1. ZB GaAs, Ga-site Pt, charge +1, spin 1, about Cs symmetry, nucleus: As with 4 Ga at 2.45 to 2.46 Å, 6.2 Å from the atom with the most spin, mean of 2 alike, the lower in isotropic coupling's size of 2 such: HSE (remark: the ground state is unsure; sensitive to the k-mesh; the isotropic part lacks core polarization; in a test radical the isotropic part was over 25% off the all-electron value) ⁷⁵As A-tensor principal value closest to zero 4.28 MHz, ⁷⁵As A-tensor principal value (second largest in magnitude) 4.77 MHz, arsenic-75 hyperfine tensor eigenvalue with the largest absolute value 26.7 MHz